According to r2SCAN+U, PbNi2SnO6 (R3, no. 146) has a bulk modulus K of 172 GPa.
According to HSE, Na2WS4 (Fd-3m, no. 227) has a volume per atom of 24.7 Å³ per atom.
According to r2SCAN+D4, Ta2WO5I6 (C2, no. 5) (spin polarization neglected) has an enthalpy of formation of -1.60 eV per atom.
According to r2SCAN+rVV10, AlTiNS2 (P-6m2) has a density of 3.27 g/cc, an energy relative to competing phases of 342 meV per atom, a cohesive energy per atom of 5.16 eV per atom and a total DOS at the Fermi energy of 0.55 per eV per atom.
According to r²SCAN, NaLiCuOF2 (P-1) has an enthalpy of formation of -2.24 eV per atom.
At the r²SCAN level, Al2C (R-3m, no. 166) shows an enthalpy of formation of -0.03 eV per atom.
According to HSE, Na3AgPd2Te4 (Pmn21, no. 31) has a calculated minimum direct band gap of 1.54 eV.
At the r²SCAN level, Ta4C3 (P4122, no. 91) shows a shear modulus μ of 157 GPa and a Young modulus of 394 GPa.